Hf5 Ru6 Sn1 (Immm, #71), tin-119 Mössbauer spectra
functional: r2SCAN
isomeric shift of Sn referred to CaSnO3 or SnO2: 1.24 mm/s
Sn quadrupole splitting: -0.17 mm/s
EFG tensor eigenvalue Vzz for Sn: 1.96 ×10²¹ V/m²
asymmetry parameter η of the Sn EFG tensor: 0.62